{"compound": "orthorhombic Al₁₀Mn₂Hf", "space_group": "Cmcm, #63", "method": "r²SCAN", "density of states at the Fermi level [per eV per atom]": 0.48}
{"compound": "NdGa2Al2", "space_group": "I4/mmm", "method": "r²SCAN", "density of states at the Fermi level [per eV per atom]": 0.40}